Calculated properties

With r2SCAN, we obtain for Ba2Zn3GaSn4 [P-4m2] an elastic modulus c11 of 65.7 GPa, an elastic modulus c12 of 48.1 GPa, an elastic modulus c13 of 33.2 GPa, an elastic modulus c33 of 84.8 GPa, an elastic modulus c44 of 38.9 GPa and an elastic modulus c66 of 29.0 GPa. Calculations on CuAgAu2 [P4/mmm] with r2SCAN yield a closest Ag–Au contact distance of 2.82 angstrom and a closest Cu–Au contact distance of 2.82 angstrom. With r2SCAN, we obtain for AuCe3S6 [Cmc21] an electron effective mass m* of 28.00 m₀. With r2SCAN+rVV10, we obtain for LaGeBi [Cmcm] a CIELAB lightness L* of 75, an a* of 4, a b* value of -1 and a C* of 4. With r2SCAN, we obtain for Pd2Sr3 [P4/mbm] a free-carrier plasma energy without interband screening of 1.76 eV, a smallest principal Drude plasma energy ħω_p of 1.64 eV, a lowest-energy plasmon of 6.83 eV, a localized surface plasmon resonance quality factor −ε1/ε2 at 633 nm of 0.25, a solar absorptance of an opaque sample of 46 % and a visible light transmittance of a 10 nm film of 36 %. With r2SCAN, we obtain for Cu2Mg2Ca3P4 [P-3m1] an effective mass of electrons in the (001) plane of 0.49 m₀ and an electron mass parallel to the c-axis of 3.4 m₀. Calculations on Pt2PdLa2 [Immm] with r2SCAN yield an elastic modulus c44 of 19.0 GPa, an elastic modulus c55 of 27.2 GPa and an elastic modulus c66 of 35.3 GPa. With r2SCAN, we obtain for Pd2Sc7Se2 [Imm2] a free-carrier plasma energy without interband screening of 2.05 eV, a smallest principal Drude plasma energy ħω_p of 0.88 eV, a lowest-energy plasmon of 10.24 eV, a localized surface plasmon resonance quality factor −ε1/ε2 at 633 nm of 0.14, a solar absorptance of an opaque sample of 50 % and a visible light transmittance of a 10 nm film of 41 %. With r2SCAN+rVV10, we obtain for Bi2SnGa2 [I4/mmm] an average Bader charge of Ga of -0.02 e, an average Bader charge of Sn of 0.09 e and an average Bader charge of Bi of -0.03 e. With r2SCAN+rVV10, we obtain for C16H16N4O6S2 [P-1] a mh at 6° to [100] of 1.2 m₀ and a hole effective mass mh* at 10° from the b* axis of 3.9 m₀. With r2SCAN, we obtain for PuCa3N4 [P2/c] a total magnetic moment per atom of 0.00 μ_B/atom. With r2SCAN+rVV10, we obtain for V7Te12 [C2/m] a cell volume per atom of 25.1 Å³ per atom.